DFT results

compound & symmetry & case & method & remark & migration barrier in all three dimensions [eV] & maximum saddle-point energy of the dopant-moving jumps, with the lowest dopant–vacancy pair as zero [eV] & binding energy of the solute–vacancy pair (positive values mean binding) [eV] \\
\hline
Re & P6$_{3}$/mmc, #194 & Cu diffusing by the vacancy mechanism, substituting for Re, as a complex with a vacant Re site & optB86b-vdW on r2SCAN geometries & not checked against measurements & 1.72 & 1.54 & 0.10 \\